First-principles data

tetragonal LiAgMoO4 (100) [I-4], 7.6 Å thick film by DFT-PBEsol -> surface energy 0.27 J/m²
orthorhombic AgCuIn4 [Fmmm], Ni at the Cu position, site fraction 1/4 by DFT (r2SCAN) -> density of states within about 0.4 eV of the Fermi level 0.377 states/eV per atom